Calculated properties

TiMoGe$_{4}$ [No. 12] | HSEsol | mean density of states in a window of roughly ±0.4 eV centred on E$_{F}$ 0.275 states/eV per atom
PtNiZn3 [C2/c], (110) surface, 8.2 Å film | GGA-PBEsol | specific surface energy 1.59 J/m^2
CdZnS2 [I-42d], (110) surface, 4.0 Å film | HSE12s | E$_{vac}$ − E$_{CBM}$ 3.32 eV
HfSn$_{2}$S$_{3}$Se$_{3}$, $\mathrm{Sn_{S}}^{×}$ center (next to 3 Sn) in a sheet, 27-atom supercell | rVV10 (remark: doubtful) | IP 5.64 eV
BaSrSi [No. 62] | revPBE0 | calculated bandgap energy 1.04 eV
Ra$_{2}$PdO$_{3}$ [No. 71], (0 0 1) surface, 6.7 Å thick layer | r2SCAN+SOC | calculated min. direct gap 0.713 eV
ScAlInGaO$_{6}$ [No. 146] | SevenNet-0 (machine-learned potential) | B$_{0}$ 184 GPa
Zr6MnSi2 [P31m], neutral Si vacancy, 27-atom cell | r2SCAN meta-GGA | average displacement of first-nearest-neighbor atoms away from the defect site 0.044 angstrom | maximum change in position of a host atom 0.150 angstrom
CrPt6Au [P4/mmm], Zn substituting for Pt (next to 4 Au and 8 Pt), 1 in 24 | r2SCAN meta-GGA | a 3.922 angstrom | length of lattice vector c 7.920 angstrom | average distance from the impurity site to the 12 nearest atoms 2.804 angstrom | ΔV$_{atom}$/V$_{atom}$ -0.286 %
strontium nitride hydride [No. 166], (10$\bar{1}$0) surface, 6.5 Å thick layer | r2SCAN meta-GGA | calculated bandgap energy 0.00 eV
Rh$_{3}$In$_{3}$Ga [No. 166] | HSE06 hybrid DFT | mean density of states in a window of roughly ±0.4 eV centred on E$_{F}$ 0.415 states/eV per atom
orpiment (diarsenic trisulfide), $\mathrm{Br_{S}}$ center (site 1 of 3), 1 in every 24 substituted | DFT-LDA | calculated widest DOS gap near the Fermi level E$_{F}$ 1.028 eV | calculated highest occupied to lowest unoccupied eigenvalue gap 0.000 eV [experiment: undoped As2S3 (monoclinic, P21/c): band gap = 2.5 eV]
Mg6Pd2Cu [P-3m1], (11-20) surface, 6.9 Å film | HSE06 hybrid DFT | mean density of states in a window of roughly ±0.2 eV centred on E$_{F}$ 0.433 states/eV per atom
Pd$_{5}$S$_{2}$ [No. 15], (0 0 1) surface, 5.3 Å thick layer | HSEsol | mean density of states in a window of roughly ±0.2 eV centred on E$_{F}$ 0.396 states/eV per atom
SrCa$_{5}$Ga$_{4}$P$_{8}$ [No. 5] | GGA-PBEsol | atomic volume 22.2 Å3/atom
AgS2 [Cc], Cl substituting for S (site 3 of 4), 1 in 32 | HSE06 hybrid DFT (remark: doubtful) | calculated widest DOS gap near the Fermi level E$_{F}$ 1.260 eV
TiIrAu [No. 12], (1 0 0) surface, 4.4 Å thick layer | r2SCAN+SOC (remark: doubtful: it includes the strain energy of another functional's geometry) | specific surface energy 1.79 J/m^2
HfZr3MoC5 [R3m], O substituting for C (site 3 of 5), 1 in 15 | r2SCAN meta-GGA | mean density of states in a window of roughly ±0.4 eV centred on E$_{F}$ 0.239 states/eV per atom
Ru$_{7}$Ir$_{5}$ [No. 156] | r2SCAN+SOC | mean density of states in a window of roughly ±0.4 eV centred on E$_{F}$ 0.849 states/eV per atom
Mg3MoN4 [Pmn21] | HSE06 hybrid DFT | calculated widest DOS gap near the Fermi level E$_{F}$ 4.258 eV | calculated highest occupied to lowest unoccupied eigenvalue gap 4.258 eV
Nb$_{4}$CoAs [No. 124] | SevenNet-l3i5 (machine-learned potential) | Hill shear modulus 27.83 GPa | isotropic Young's modulus in the Voigt–Reuss–Hill (VRH) scheme 79.97 GPa | C11 221.1 GPa | C12 196.2 GPa | C13 191.2 GPa | C33 323.0 GPa
Y$_{2}$Rh$_{3}$Au [No. 166], $\mathrm{Y_{Au}}^{×}$ center, 24-atom host supercell, chemical potentials taken from the elemental phases | PET-OMAD-S (machine-learned potential) | E$_{f}$ 1.16 eV
Ti$_{3}$Fe$_{2}$Pd [No. 123], (1 1 0) surface, 10.1 Å thick layer | r2SCAN+rVV10 | specific surface energy 2.59 J/m^2
Ir$_{3}$Rh [No. 194], (0001) surface, 6.6 Å thick layer | HSEsol | mean density of states in a window of roughly ±0.2 eV centred on E$_{F}$ 0.965 states/eV per atom